First-principles data

hybrid DFT (HSE06) gives B2 ScAl a calculated band gap Eg of 0.00 eV. HSE12s gives the (100) surface of TlCuF3 (I4/mcm) (5.9 Å film) (remark: doubtful: it includes the strain energy of another functional's geometry) a surface energy γ of 0.19 J/m². r2SCAN+SOC gives a (100) slab of tetragonal Zr2Rh2Au (P4/mbm) (3.7 Å film) a work function φ of 4.01 eV. DFT (r2SCAN) gives a potassium-on-strontium substitution (K_Sr) in layered perovskite Sr2VO4 (1 in 10) a lattice parameter along the a axis of 3.816 angstrom, a c-axis lattice parameter of 12.61 angstrom, an average distance from the dopant site to its 9 nearest neighbors of 2.732 angstrom and a relative change in mean atomic volume of 0.369 %. DD-r2SCANH predicts that an antimony-on-silicon substitution (Sb_Si) in wurtzite-stannite copper zinc silicon selenide (1 in 4) (remark: doubtful: a hybrid seldom loses a moment, so this one has probably kept a false state from its start) has a calculated widest DOS gap near the Fermi level EF of 1.063 eV, a calculated gap between the highest occupied and lowest unoccupied levels of 0.000 eV, a total magnetic moment per cell of 0.000 μ_B and a largest local spin magnetic moment μ_spin of 0.000 μ_B. Experimentally, undoped Cu2ZnSiSe4 (wurtz-stannite, Pmn21) has a band gap of 2.2 eV (indirect, E parallel to c, extrapolated to 0 K). DFT (r2SCAN) predicts that a (101) slab of tetragonal Hf5MnSb2 (I4/mcm) (12.2 Å film) (remark: doubtful) has a work function φ of 3.66 eV. hybrid DFT (HSE06) predicts that a (010) slab of monoclinic Ga2Ge2O7 (P2_1/c) (9.7 Å film) has a conduction band minimum below the vacuum level of 5.17 eV. PET-OMat-S (machine-learned potential) gives NbMnNiAl (F-43m) a cell volume per atom of 13.5 Å^3/atom.